At the RPBE on rescaled r2SCAN geometries level, a substrate-free layer, 0.73 nm thick, parallel to the (100) plane of ruthenium monosilicide (Pm-3m) (5 atomic layers, both faces Si-terminated, 300 K, current along [010]) (remark: not checked against measurements) shows a ballistic conductance per unit width at E − E_F = -0.2 eV of 7.87 G₀/nm, a ballistic conductance per unit width at E − E_F = -0.1 eV of 8.55 G₀/nm, a ballistic conductance per unit width at E − E_F = +0.1 eV of 7.67 G₀/nm and a ballistic conductance per unit width at E − E_F = +0.2 eV of 7.29 G₀/nm.
At the DFT-r2SCAN level, a substrate-free layer, 1.83 nm thick, parallel to the (111) plane of titanium nitride (Fm-3m) (15 atomic layers, both faces Ti-terminated, 300 K, current along [10-1]) (remark: not checked against measurements; magnetic here, unlike the bulk, perhaps spuriously) shows a ballistic conductance normalised to width of 14.6 G₀/nm, a ballistic Landauer conductance per cross-sectional area G/A of 0.615 ×10¹⁵ S/m², a (G_bal/A)/(G_bal/A)_bulk of 0.489, a σ/σ_bulk in the constant relaxation time approximation with τ = τ_bulk of 0.265 and a G↑/(G↑ + G↓) in the ballistic limit (↑ = majority spin) of 43 %.
At the RPBE on rescaled r2SCAN geometries level, a substrate-free layer, 0.91 nm thick, parallel to the (110) plane of tungsten disilicide (I4/mmm) (4 atomic layers, 300 K, current along [1-1-1]) (remark: not checked against measurements) shows a ballistic conductance per unit width at E − E_F = -0.2 eV of 9.28 G₀/nm, a ballistic conductance per unit width at E − E_F = -0.1 eV of 8.02 G₀/nm, a ballistic conductance per unit width at E − E_F = +0.1 eV of 5.69 G₀/nm and a ballistic conductance per unit width at E − E_F = +0.2 eV of 5.54 G₀/nm.
According to DFT-r2SCAN, a substrate-free layer, 2.34 nm thick, parallel to the (010) plane of nickel monosilicide (Pnma) (14 atomic layers, 300 K, current along [001]) (remark: not checked against measurements) has a ballistic conductance normalised to width of 12.5 G₀/nm, a ballistic Landauer conductance per cross-sectional area G/A of 0.416 ×10¹⁵ S/m², a (G_bal/A)/(G_bal/A)_bulk of 0.827 and a σ/σ_bulk in the constant relaxation time approximation with τ = τ_bulk of 0.587.